DFT results

substitutional chlorine impurity (Cl_O) in amorphous In-Ga-Zn-O of composition In:Ga:Zn = 2:1:1 by DD-PBE0 (remark: a learned potential made the glass; not checked against measurements; the sites that gave a value needn't be typical) -> standard deviation over sites of the Fermi level, counted upwards from the conduction band minimum, at which the ion takes two electrons and parts into a neutral O vacancy and a distant ion (charge +1) 0.26 eV